When the Zn<sub>i</sub> defect in Bi<sub>3</sub>SbTe<sub>6</sub> [R-3m, #166] (an ordered alloy) is calculated with r²SCAN+rVV10, the r<sub>min</sub>(Zn–Sb), charge state q = 0 is 2.62 angstrom.